orthorhombic ordered Mg0.75Zn0.25O in Imma / SevenNet-l3i5 (machine-learned potential) / ΔE vs. P4/mmm order -1.121 meV atom⁻¹
orthorhombic ordered Sc0.5Al0.5N in Imma / MACE-MPA-0 (machine-learned potential) / ΔE vs. P4/mmm order -73.51 meV atom⁻¹
tetragonal Hf2TaNbC4 in P4mm / PBEsol (remark: doubtful: it includes the strain energy of another functional's geometry) / ΔE vs. P4/mmm order 7.929 meV atom⁻¹
tetragonal Hf2RuNi in I4/mmm / PET-OMat-S (machine-learned potential) / ΔE vs. P4/mmm order 22.22 meV atom⁻¹